Calculated properties

BaBr₆Te (R3̄) by rev-vdW-DF2 => ΔE_f -1.04 eV/atom